Computed values

We ran r2SCAN+D4 on Ca3Cu2O5(010) in Immm (3.8-Å-thick slab) and found that its electron affinity is 4.07 eV. We ran HSE06+D3(BJ) on a sheet of AgS2 in Fmmm (1 layer) and found that its electron affinity is 5.09 eV. When GaTaO4(001) in C2/m (19.1-Å-thick slab) is calculated with SOGGA, the electron affinity is 3.26 eV. When Ba2ThAg2Se5(010) in C2/m (6.5-Å-thick slab) is calculated with r²SCAN, the electron affinity is 3.14 eV. We ran HSE on a (101) film of RbIF (about 8 Å thick (on the ordered crystal's own axes), with Cs for the outermost Rb) and found that its electron affinity is 2.12 eV. We ran GGA-PBEsol on CaCu2GeSe4(100) in I-42m (6.1-Å-thick slab) and found that its electron affinity is 3.88 eV. We ran r²SCAN on ordered Mg0.2Cd0.6Hg0.2Te(010) in Cm (4.6-Å-thick slab) and found that its electron affinity is 3.33 eV. We ran r2SCAN+rVV10 on PdPbF6(11-20) in R-3m (7.3-Å-thick slab) and found that its electron affinity is 6.93 eV. We ran MGGAC on a 2D slab of ZrS2Br2 in P-1 (4L) and found that its electron affinity is 4.78 eV. When AgPbAsS3(001) in P2_1/c (7.3-Å-thick slab) is calculated with r²SCAN, the electron affinity is 3.66 eV. When CdHg2Se2Te(110) in Cmc2_1 (6.6-Å-thick slab) is calculated with r2SCAN+D3(BJ)-ATM, the electron affinity is 4.11 eV. We ran HSE on the (11-20) surface of Na3LuCl6 in R-3 (14.0 Å film) and found that its electron affinity is 2.06 eV.